Calculated properties

DFT (PBE) gives an Al-on-Si substitution in hexagonal TaSiC2 (space group P63mc) (1 in 8) a lattice constant a of 3.237 Å, a lattice constant c of 11.05 Å, a mean distance from the doped site to its 4 nearest neighbours of 2.041 Å and a change in volume per atom of 0.858 %.
DFT (PBE) predicts that rhombohedral ordered PbS0.5Se0.5(11-20) (space group R-3m) (10.8 Å film) has an ionization potential of 4.43 eV.
DFT (PBEsol) predicts that hexagonal PtPb(11-20) (space group P63/mmc) (8.6 Å film) has a surface energy of 0.89 J/m².
DFT (PBE) gives a C-on-P substitution (next to 1 Mo, 3 Ta and 2 W) in monoclinic TaWMoP3 (space group Cm) (16.7% C) a density of states within about 0.4 eV of the Fermi level of 0.375 states/eV per atom.